Pb₂RuTaO₆ (P4/mmm) by PBEsol → volume 12.7 Å^3/atom
W₃Ge₂Si₄ (Fmm2), +0.8% isotropic strain within the (010) plane by PBEsol → strain energy 2.950 meV atom⁻¹, ⟨σ_∥⟩ (tension positive) 4.219 GPa
LaYSc₂O₆ (P6̄m2) by PBE → volume 14.5 Å^3/atom
Cu₂InScO₄ (P2/m) by PBEsol → minimum optical phonon frequency ω_min at the Γ point (imaginary modes negative) 39.65 cm-1, average ε_∞ 5.727, directionally averaged long-wavelength refractive index 2.393